Simulation summary

compound & space group & functional & remark & effective mass of electrons [mₑ] \\
\hline
magnesium zinc oxide Mg$_5$Zn$_2$O$_7$ & I4/mmm & AM05 & - & 0.30 \\
lanthanum yttrium selenide La$_3$YSe$_6$ & P3m1 & r²SCAN & - & 0.69 \\
ZnCoSr$_2$O$_2$Se$_2$ & P3m1 & r²SCAN & not the ground state & 2.10 \\
As2OSe2 & P21 & rMGGAC & - & 0.25 \\
Li5YO4 & C2/m & PBEsol & - & 0.65 \\
AlGaZnSeTe$_3$ & P1 & r²SCAN & - & 0.41 \\
MgBeZn2S4 & R3m & mTASK & doubtful & 0.30 \\
GaBiO$_2$S & P4mm & BEEF-vdW & - & 0.32 \\
Lu$_2$C$_3$N$_6$ & C2/m & r²SCAN & - & 0.76 \\
Fr2AsOClF4 & I4mm & PBEsol & - & 0.94 \\
CsKPdI2Cl2 & P2/m & WC & doubtful & 0.67 \\
Bi$_3$SbO$_8$ & P$\bar{1}$ & PBEsol & - & 0.86 \\
ordered Cd$_{1.5}$Zn$_{0.5}$SnO$_3$ & C2 & vdW-DF2 & - & 1.20 \\
InPS$_3$ & Cmc2$_1$ & HSE06+D3(BJ) & - & 0.33 \\
scandium indium yttrium nitride Sc$_2$InYN$_4$ & P4mm & PBEsol & - & 0.24 \\
Al3NP2 & Imm2 & r2SCAN+D3(BJ) & - & 0.36 \\
chromium gallium niobium oxide CrGaNb$_2$O$_8$ & C2/m & PBEsol & - & 0.91 \\
Cs3RbN6I2 & P4 & PBEsol & doubtful & 0.66 \\
Li2ScAlO4 & I-42m & PBEsol & doubtful: two programs disagree under PBEsol & 0.75 \\
LiSr2NTe & P4/mmm & HSE06 & - & 0.27 \\
sodium hexafluorozirconate(IV) & P$\bar{3}$1m & LDA (VWN) & - & 5.48 \\
CsRb$_{2}$KAu$_{2}$Bi$_{2}$ & Pm & mBEEF & - & 0.27 \\
lithium vanadium iodide LiVI$_3$ & P6$_3$/mmc & r²SCAN & not the ground state; doubtful & 0.55 \\
ScAl4As5 & I-4 & TASK & doubtful & 0.66 \\
barium lead strontium oxide Ba$_2$PbSrO$_4$ & Cmmm & optB88-vdW & - & 0.57 \\
AlAgMgCaS$_4$ & I$\bar{4}$ & PBEsol & - & 0.25 \\
ordered Rb$_{0.5}$Cs$_{0.5}$AgAuP & C2 & rev-vdW-DF2 & - & 0.26 \\
lithium magnesium zirconium selenide Li$_2$MgZrSe$_4$ & P2/m & r²SCAN & - & 0.44 \\
cesium lanthanum selenide CsLaSe$_2$ & R$\bar{3}$m & PBEsol & - & 0.54 \\
InAsO4 & C2221 & PBEsol & doubtful: it relaxed to a cell whose proportions differ from the given one's by over 8% & 0.39 \\
ordered In$_{0.6}$Al$_{0.4}$P$_{0.4}$Sb$_{0.6}$ & R3m & TASK & - & 0.17 \\
CuSbS4 & C2/c & r2SCAN+D4 & doubtful & 0.85 \\